| Compound | Symmetry | Theory | Remark | Average Fermi velocity [10⁵ m/s] |
|---|---|---|---|---|
| MgAg | R-3m | DFT-PBEsol | doubtful | 10.76 |